When Sr on La's site in hexagonal La2O3 (space group P-3m1) (net spin 2 μB at charge +1 and 1 μB at charge 0) is calculated with HSE06 (remark: the same atoms are lower as another defect; from an extrapolated curve; such values missed their lab check), the relaxation energy in charge state +1, from the equilibrium geometry of charge state 0 is 0.99 eV and the Huang–Rhys S of the final charge state +1 after a vertical transition at the geometry of charge state 0 is 39. When a vacancy of Si next to interstitial H in β-Si3N4 (space group P63/m) (net spin 1 μB at charge -2 and 0 μB at charge -3) is calculated with HISS (remark: one charge is never the lowest (negative U); such values missed their lab check), the relaxation energy in charge state -2, from the equilibrium geometry of charge state -3 is 0.93 eV, the Huang–Rhys S of the final charge state -2 after a vertical transition at the geometry of charge state -3 is 13, the effective phonon frequency ħΩ for charge state -2 in the -2/-3 configuration coordinate diagram is 62 meV, the relaxation energy in charge state -3, from the equilibrium geometry of charge state -2 is 1.02 eV, the Huang–Rhys S of the final charge state -3 after a vertical transition at the geometry of charge state -2 is 14 and the effective phonon frequency ħΩ for charge state -3 in the -2/-3 configuration coordinate diagram is 66 meV. We ran DD-r2SCAN on a Ni dopant on an Y site (Ni_Y) in C-type Y2O3 (Y sublattice position coordinated by 6 O atoms, mean separation 2.28 Å, total spin magnetization 1 μB (charge state 0), 2 μB (charge state -1)) (remark: such values missed their lab check) and found that its relaxation energy in charge state 0, from the equilibrium geometry of charge state -1 is 1.02 eV, its Huang–Rhys S of the final charge state 0 after a vertical transition at the geometry of charge state -1 is 25, its effective phonon frequency ħΩ for charge state 0 in the 0/-1 configuration coordinate diagram is 35 meV, its relaxation energy in charge state -1, from the equilibrium geometry of charge state 0 is 1.38 eV, its Huang–Rhys S of the final charge state -1 after a vertical transition at the geometry of charge state 0 is 36 and its effective phonon frequency ħΩ for charge state -1 in the 0/-1 configuration coordinate diagram is 34 meV. When a N dopant on an O site (N_O) in m-ZrO2 (oxygen site having 3 zirconium neighbours, mean distance 2.09 Å, excess of spin-up over spin-down worth 0 μB at charge +3 and 1 μB at charge +2, charge +3 relaxed to a metastable form) is calculated with HSE06 (remark: one charge is never the lowest (negative U); a lower electronic state was found; such values missed their lab check), the relaxation energy in charge state +3, from the equilibrium geometry of charge state +2 is 1.21 eV, the Huang–Rhys S of the final charge state +3 after a vertical transition at the geometry of charge state +2 is 29, the effective phonon frequency ħΩ for charge state +3 in the +3/+2 configuration coordinate diagram is 36 meV, the relaxation energy in charge state +2, from the equilibrium geometry of charge state +3 is 1.45 eV, the Huang–Rhys S of the final charge state +2 after a vertical transition at the geometry of charge state +3 is 31 and the effective phonon frequency ħΩ for charge state +2 in the +3/+2 configuration coordinate diagram is 42 meV. When a Sn dopant on a Zn site (Sn_Zn) in wurtzite ZnO (space group P6_3mc) (spin state with total moment 0 μB for defect charge +2 and 1 μB for defect charge +1) is calculated with DD-r2SCAN (remark: such values missed their lab check), the relaxation energy in charge state +2, from the equilibrium geometry of charge state +1 is 0.59 eV, the Huang–Rhys S of the final charge state +2 after a vertical transition at the geometry of charge state +1 is 11, the effective phonon frequency ħΩ for charge state +2 in the +2/+1 configuration coordinate diagram is 49 meV, the effective phonon frequency ħΩ for charge state +1 in the +2/+1 configuration coordinate diagram is 31 meV and the 0 K emission peak width (FWHM) for capture of a VBM hole by the +1 charge state is 0.48 eV. When the Y–vacancy complex (Y_Zr–V_O) in HfZrO4 (space group Pc) (1Hf+2Zr-coordinated O site (mean 2.11 Å), net spin polarization 0 μB in the -1 charge state and 1 μB in the -2 charge state, -1 state taken in its metastable configuration) is calculated with r²SCAN (remark: one charge is never the lowest (negative U); the pair isn't bound at some charges; such values missed their lab check), the relaxation energy in charge state -1, from the equilibrium geometry of charge state -2 is 0.80 eV, the Huang–Rhys S of the final charge state -1 after a vertical transition at the geometry of charge state -2 is 21, the effective phonon frequency ħΩ for charge state -1 in the -1/-2 configuration coordinate diagram is 30 meV and the effective phonon frequency ħΩ for charge state -2 in the -1/-2 configuration coordinate diagram is 27 meV. When Ta on Hf's site next to interstitial H in monoclinic HfO2 (space group P21/c) (net spin 0 μB at charge 0 and 1 μB at charge -1) is calculated with HISS (remark: such values missed their lab check), the relaxation energy in charge state 0, from the equilibrium geometry of charge state -1 is 0.99 eV, the Huang–Rhys S of the final charge state 0 after a vertical transition at the geometry of charge state -1 is 20, the effective phonon frequency ħΩ for charge state 0 in the 0/-1 configuration coordinate diagram is 42 meV, the relaxation energy in charge state -1, from the equilibrium geometry of charge state 0 is 0.96 eV, the Huang–Rhys S of the final charge state -1 after a vertical transition at the geometry of charge state 0 is 20 and the effective phonon frequency ħΩ for charge state -1 in the 0/-1 configuration coordinate diagram is 41 meV. We ran HISS on the Mg–C complex (Mg_Si–C_i) in 4H-SiC (quasi-cubic Si site, spin moment 0 μB in charge state 0 and 1 μB in charge state -1) (remark: such values missed their lab check) and found that its relaxation energy in charge state 0, from the equilibrium geometry of charge state -1 is 0.84 eV, its Huang–Rhys S of the final charge state 0 after a vertical transition at the geometry of charge state -1 is 14, its effective phonon frequency ħΩ for charge state 0 in the 0/-1 configuration coordinate diagram is 55 meV, its relaxation energy in charge state -1, from the equilibrium geometry of charge state 0 is 0.77 eV, its Huang–Rhys S of the final charge state -1 after a vertical transition at the geometry of charge state 0 is 11 and its effective phonon frequency ħΩ for charge state -1 in the 0/-1 configuration coordinate diagram is 69 meV.